PBE0-D3(BJ) run on the gas-phase reaction Ga(hfac)3 → Ga(hfac)2 + hfac, hfac: hexafluoroacetylacetonato finished: shortest Ga-O distance to the leaving group in the reactant geometry = 1.960 angstrom, largest Ga-O separation between the centre and the leaving ligand in the reactant = 1.965 angstrom, sum of Wiberg-Mayer bond orders to the leaving ligand = 0.86, QTAIM charge of the leaving ligand in the reactant = -0.70 e, electronic dissociation energy to frozen fragments = 492 kJ/mol